When AlPd3 (I4/mmm) is calculated with HSE06 (remark: doubtful: it includes the strain energy of another functional's geometry), the total-energy difference E − E_Pm-3m is -17.29 meV/atom.